Computed values

Compound  System  Theory  Remark  A_iso(⁶⁷Zn) [MHz]  Principal ⁶⁷Zn hyperfine coupling constant of smallest magnitude [MHz]  Intermediate-magnitude principal component of the zinc-67 hyperfine interaction [MHz]  Principal ⁶⁷Zn HFCC (largest in magnitude) [MHz]
amorphous oxide of Ga and Zn in the atomic ratio 2:1  Zn atom (neighbours O at 1.89, 1.93 and 1.96 Å; nearest metal Zn at 2.90 Å; 2.07 Å from the defect) at an O vacancy (charge +1; the missing O was bonded to 2 Ga and 1 Zn; nearest metals Ga at 1.7 Å, Ga at 1.7 Å, Zn at 2.1 Å, Zn at 3.6 Å and Zn at 3.8 Å)  r2SCAN  not checked against measurements; a learned potential made the glass; the isotropic part lacks core polarization; this form is never the stable one in HSE06  -6.0  0.1  -8.1  -10.1
amorphous oxide of In and Zn in the atomic ratio 1:2  Zn atom (neighbours O at 1.87 and 1.90 Å; nearest metal Zn at 2.64 Å; 2.28 Å from the defect) with the most spin in its sphere at an O vacancy holding one H (charge 0; as H on metal; the missing O was bonded to 1 In and 3 Zn; nearest metals Zn at 2.0 Å, Zn at 2.3 Å, Zn at 2.3 Å, In at 2.4 Å and Zn at 2.7 Å)  LAK on r²SCAN geometries  not checked against measurements; a learned potential made the glass; it may ionize in a larger cell; the isotropic part lacks core polarization; this form is never the stable one in HSE06  303  289  296  322